Computed values

1. bare (111) face of copper, inhibitor layer of HCOOH (bound by HCOOH → CHO2* + ½ H2), inhibitor coverage 0.7 nm⁻² (molecules), 1.48 nm² cell: r2SCAN+rVV10 vdW surface coverage fraction 0.10, largest opening diameter 10.7 Å, average height of each molecule's highest atom above the surface 3.7 Å
2. bare (110) face of tungsten, inhibitor layer of butanal (bound by butanal → C4H7O* + ½ H2), inhibitor coverage 0.7 nm⁻² (molecules), 1.48 nm² cell: r2SCAN+rVV10 vdW surface coverage fraction 0.19, largest opening diameter 9.1 Å, average height of each molecule's highest atom above the surface 4.8 Å
3. amorphous HfO2 surface bearing 6.7 OH groups per nm², inhibitor layer of trichloro(propyl)silane (bound by Si(nPr)Cl3 + H* → SiC3H7Cl2* + HCl), inhibitor coverage 0.8 nm⁻² (molecules), 1.19 nm² cell: r2SCAN+rVV10 (remark: one patch of a glass that a learned potential made) vdW surface coverage fraction 0.33, largest opening diameter 7.6 Å, average height of each molecule's highest atom above the surface 3.4 Å
4. amorphous SiO2 surface bearing 4.1 OH groups per nm², inhibitor layer of benzaldehyde (bound by benzaldehyde + H* → C7H7O*), inhibitor coverage 0.7 nm⁻² (molecules), 1.45 nm² cell: r2SCAN+rVV10 (remark: one patch of a glass that a learned potential made; the slab has a lower form; this layer may not form) vdW surface coverage fraction 0.27, largest opening diameter 9.3 Å, average height of each molecule's highest atom above the surface 1.8 Å
5. Ru(0001) with O adatoms occupying 25% of the hcp hollow sites in a (2×2) array, inhibitor layer of aniline (bound by aniline → C6H6N* + ½ H2), inhibitor coverage 0.6 nm⁻² (molecules), 1.76 nm² cell: r2SCAN+rVV10 vdW surface coverage fraction 0.17, largest opening diameter 10.2 Å, average height of each molecule's highest atom above the surface 4.3 Å
6. amorphous Al2O3 surface bearing 7.2 OH groups per nm², inhibitor layer of (dimethylamino)trimethylsilane (bound by SiMe3(NMe2) + H* → SiC3H9* + C2H7N), inhibitor coverage 0.9 nm⁻² (molecules), 1.11 nm² cell: r2SCAN+rVV10 (remark: one patch of a glass that a learned potential made; the slab has a lower form) vdW surface coverage fraction 0.26, largest opening diameter 8.4 Å, average height of each molecule's highest atom above the surface 3.8 Å